[r²SCAN+rVV10] a free-standing (0001) film of 6 cation layers cut from wurtzite (P63mc) GaN, bare (remark: not checked against measurements; includes the effect of the field from its faces' net charge): excess stress per face along the cell's 3.19 Å edge (positive if tensile) = -2.85 N/m, excess stress per face perpendicular to the cell's 3.19 Å edge (positive if tensile) = -2.79 N/m, magnitude of the shear excess stress per face along the cell's 3.19 Å edge = 0.05 N/m